1. NbNi₂Be₃ in R3m, rhombohedral: r²SCAN largest atom-resolved magnetic moment 0.37 μ_B, magnetic polarization J 0.18 T, modulus of the electron spin polarization P(E_F) 59 %, energy of the lowest non-ferromagnetic order relative to the ferromagnetic state 8 meV per magnetic atom
2. Mn₂GeO₄ in I4̄2d, tetragonal: GGA-PBEsol largest atom-resolved magnetic moment 3.76 μ_B, magnetic polarization J 0.00 T, energy of the lowest non-ferromagnetic order relative to the ferromagnetic state -159 meV per magnetic atom